LaCo2SbAs in Fmm2 / HSE12s (remark: doubtful: it relaxed to a cell whose proportions differ from the given one's by over 8%) / computed band gap: 0.0 eV